Calculations on a neutral ruthenium vacancy defect (VRu) (site 2 of 3) in orthorhombic Ru₇IrSi₈ [No. 69] (32-atom cell, μi = μi(pure element)) with PET-OMat-S (machine-learned potential) yield a defect formation enthalpy ΔHf of 1.96 eV.